crystal & symmetry & case & theory & result \\
\hline
rhombohedral Ac3YTe6 & No. 167 & compare: mixture & GGA-PBEsol & volume V from the PBE functional revised for solids (PBEsol) 34.39 Å³ per atom; PBEsol formation enthalpy ΔHf at 0 K -1.523 eV atom⁻¹ \\
hexagonal NbC & No. 187 & - & r²SCAN & net magnetization 0.29 Bohr magnetons per atom \\
cubic SnAuMgLi & No. 216 & - & r²SCAN & density 7.71 g/cc; atomisation energy per atom 2.82 eV atom⁻¹; total DOS at the Fermi energy 0.164 per eV per atom \\
cubic Ni4MnTh & No. 216 & - & r²SCAN & E_form -0.33 eV atom⁻¹ \\
tetragonal SnZn2HgPd4 & No. 123 & - & r²SCAN & G 20 GPa; Young modulus 57 GPa \\
orthorhombic Mn12F23 & No. 44 & - & r2SCAN+U+rVV10 & maximum local magnetic moment 4.25 μB; magnetization 0.23 T; magnetic energy difference ΔE = E_other − EFM (lowest-energy other order) -16 meV per magnetic atom \\
monoclinic WHgO4 & No. 15 & - & the Wannier-Mott model (on r2SCAN's masses and permittivity) & Wannier–Mott exciton Rydberg energy Ry* 0.385 eV; exciton radius in the hydrogenic Wannier-Mott model 4.0 Å \\
triclinic C6O2Cl6 & No. 2 & - & r2SCAN+D4 & net magnetization 0.00 Bohr magnetons per atom \\
SrBiRuO6 & P-31m & - & r²SCAN & maximum local magnetic moment 1.40 μB; magnetization 0.00 T \\
monoclinic AlMgNaF6 & No. 4 & - & r²SCAN & average volume per atom 11.5 Å³ per atom \\
rhombohedral CsFeC2O6 & No. 148 & - & r²SCAN & theoretical minimum direct band gap 1.85 eV \\
tetragonal NbZrGe & No. 129 & - & r²SCAN & density 7.60 g/cc; energy relative to the most stable decomposition products 12 meV per atom; atomisation energy per atom 6.10 eV atom⁻¹; total DOS at the Fermi energy 0.41 per eV per atom \\
tetragonal AlRbS2 & No. 82 & - & r2SCAN+rVV10 & net magnetization 0.00 Bohr magnetons per atom \\
tetragonal Be2Rh2Eu & No. 139 & - & GGA-PBE & maximum local magnetic moment 6.59 μB; magnetization 0.97 T; abs(P(EF)) 77 %; magnetic energy difference ΔE = E_other − EFM (lowest-energy other order) 1 meV per magnetic atom \\
rhombohedral Be4ZrY2S & No. 166 & - & HSE & theoretical band-gap energy 0.00 eV \\
KWF7 & R3 & - & r2SCAN+U & density 3.96 g/cc; energy relative to the most stable decomposition products -76 meV per atom \\
tetragonal SnMgBa & No. 129 & - & HSE & theoretical band-gap energy 0.00 eV \\
rhombohedral LiSbF6 & No. 148 & - & GGA-PBE & G 13.1 GPa; Young modulus 29 GPa \\
GdCo3Si2 & P6/mmm & - & r²SCAN & E_form -0.55 eV atom⁻¹ \\
Hf2VMo3 & R-3m & - & GGA-PBE & E_form -0.17 eV atom⁻¹ \\
rhombohedral GaPtTe3 & No. 148 & - & a learned potential, which relaxed it where DFT didn't & MLIP-relaxed volume 26.37 Å³ per atom; formation energy (MLIP relaxation, no DFT) -0.315 eV atom⁻¹; energy above the convex hull after relaxation with a machine-learned potential alone 121 meV per atom \\
NbSe2Br2 & C2/m & - & vdW-DF-cx & density 5.40 g/cc; energy relative to the most stable decomposition products -14 meV per atom \\
orthorhombic Zn2Pt5Ni3 & No. 65 & - & r²SCAN & net magnetization 0.34 Bohr magnetons per atom \\
rhombohedral Sr2PI & No. 166 & - & HSEsol & E_form -1.60 eV atom⁻¹ \\